{"formula": "IrRh3", "sg": "Pm-3m", "xc": "LDA", "mean density of states in a window of roughly ±0.2 eV centred on EF [states/eV per atom]": 1.262, "average vF [10⁵ m/s]": 5.122}
{"formula": "Ti3Ru2", "sg": "P4/mmm", "case": "(101)-oriented surface, 11.9 Å thick film", "xc": "rMS-RPBEl", "mean density of states in a window of roughly ±0.2 eV centred on EF [states/eV per atom]": 0.717}
{"formula": "Mg6Bi2N", "sg": "Fm-3m", "case": "(111)-oriented surface, 5.2 Å thick film", "xc": "PBEsol", "mean density of states in a window of roughly ±0.2 eV centred on EF [states/eV per atom]": 0.519}
{"formula": "SrRhGa", "sg": "P4/nmm", "case": "(101)-oriented surface, 7.5 Å thick film", "xc": "r²SCAN+SOC", "mean density of states in a window of roughly ±0.2 eV centred on EF [states/eV per atom]": 0.668}
{"formula": "Ta3TiC2Sn2", "sg": "P3m1", "case": "(11-20) surface, 8.0 Å film", "xc": "r2SCAN", "mean density of states in a window of roughly ±0.2 eV centred on EF [states/eV per atom]": 0.516}
{"formula": "Cu3AsSe4", "sg": "Pmn21", "case": "(110)-oriented surface, 10.1 Å thick film", "xc": "GAM", "mean density of states in a window of roughly ±0.2 eV centred on EF [states/eV per atom]": 0.609}
{"formula": "Sr2Cu", "case": "(110) film, about 8 Å thick, with Mg for the outermost Cu", "xc": "r2SCAN", "mean density of states in a window of roughly ±0.2 eV centred on EF [states/eV per atom]": 1.215}
{"formula": "Mg3Y4Bi", "sg": "R-3m", "case": "(11-20)-oriented surface, 5.3 Å thick film", "xc": "PBEsol", "mean density of states in a window of roughly ±0.2 eV centred on EF [states/eV per atom]": 1.360}
{"formula": "Pd6Zn2B", "sg": "Fm-3m", "case": "(111)-oriented surface, 4.6 Å thick film", "xc": "r²SCAN+D3(BJ)-ATM", "remark": "doubtful", "mean density of states in a window of roughly ±0.2 eV centred on EF [states/eV per atom]": 0.406}
{"formula": "Y2HfGa2", "sg": "P4/mbm", "case": "(100)-oriented surface, 7.3 Å thick film", "xc": "HSE12s", "mean density of states in a window of roughly ±0.2 eV centred on EF [states/eV per atom]": 0.818}
{"formula": "YCu2Si2", "case": "thin film exposing the (100) face, t ≈ 8 Å, outermost Cu atoms replaced with Au", "xc": "r2SCAN", "mean density of states in a window of roughly ±0.2 eV centred on EF [states/eV per atom]": 0.421}
{"formula": "Ti4SiBi2", "sg": "I4/mcm", "case": "(101) surface, 8.9 Å film", "xc": "optB88-vdW", "mean density of states in a window of roughly ±0.2 eV centred on EF [states/eV per atom]": 1.221}
{"formula": "Hf2Ni4ZnIn", "case": "(10-10) film, about 7 Å thick, with Pd for the outermost Ni", "xc": "r2SCAN", "mean density of states in a window of roughly ±0.2 eV centred on EF [states/eV per atom]": 0.643}
{"formula": "Ta2Ni3Ge", "sg": "P63/mmc", "case": "(10-10)-oriented surface, 4.2 Å thick film", "xc": "PBEsol", "mean density of states in a window of roughly ±0.2 eV centred on EF [states/eV per atom]": 1.307}
{"formula": "Y2RuNi", "sg": "P4/mmm", "case": "(110)-oriented surface, 11.9 Å thick film", "xc": "LDA", "remark": "doubtful", "mean density of states in a window of roughly ±0.2 eV centred on EF [states/eV per atom]": 0.732}
{"formula": "Y5PdTe4", "sg": "I4/m", "case": "(100)-oriented surface, 9.5 Å thick film", "xc": "r2SCAN", "remark": "doubtful", "mean density of states in a window of roughly ±0.2 eV centred on EF [states/eV per atom]": 0.691}
{"formula": "YbPtGe", "sg": "Pnma", "case": "(001)-oriented surface, 3.7 Å thick film", "xc": "TM", "mean density of states in a window of roughly ±0.2 eV centred on EF [states/eV per atom]": 0.404}
{"formula": "MnNi3Ga2", "sg": "P-3m1", "xc": "LDA", "mean density of states in a window of roughly ±0.2 eV centred on EF [states/eV per atom]": 0.579, "spin polarization near the Fermi level [%]": -24.63, "largest atomic spin magnetic moment [Bohr magnetons]": 3.510}
{"formula": "WPtNi2", "sg": "I-4m2", "case": "(100) surface, 7.3 Å film", "xc": "LDA", "mean density of states in a window of roughly ±0.2 eV centred on EF [states/eV per atom]": 0.810}
{"formula": "Zr2AlSi2", "sg": "C2/c", "case": "(010)-oriented surface, 7.8 Å thick film", "xc": "rMS-RPBEl", "mean density of states in a window of roughly ±0.2 eV centred on EF [states/eV per atom]": 0.490}
{"formula": "tetragonal rutile VO2", "case": "(101)-oriented surface, 11.9 Å thick film", "xc": "HSE03", "mean density of states in a window of roughly ±0.2 eV centred on EF [states/eV per atom]": 0.124, "spin polarization near the Fermi level [%]": 100, "largest atomic spin magnetic moment [Bohr magnetons]": 1.190}
{"formula": "Nb3MoCN2", "sg": "Immm", "xc": "PBEsol", "mean density of states in a window of roughly ±0.2 eV centred on EF [states/eV per atom]": 0.394}
{"formula": "HfNbSn", "sg": "I4/mmm", "case": "(100) surface, 8.0 Å film", "xc": "PBEsol", "mean density of states in a window of roughly ±0.2 eV centred on EF [states/eV per atom]": 1.227}
{"formula": "BaAgSi", "sg": "Immm", "case": "(100)-oriented surface, 8.9 Å thick film", "xc": "r2SCAN", "remark": "doubtful", "mean density of states in a window of roughly ±0.2 eV centred on EF [states/eV per atom]": 0.667}